{"compound": "the reaction RuO(PhEt)* → Ru(PhEt)* + O* on Ru(10-15)", "system": "PhEt: ethylbenzene", "method": "RPBE//rev-vdW-DF2", "remark": "the barrier may be too low, as DFT didn't follow the whole path", "activation barrier from the adsorbed reactant [eV]": 0.31}
{"compound": "the reaction AlCl2* → AlCl* + Cl* on Ir(111)", "method": "rev-vdW-DF2", "remark": "this method missed its lab check", "activation barrier from the adsorbed reactant [eV]": 0.36}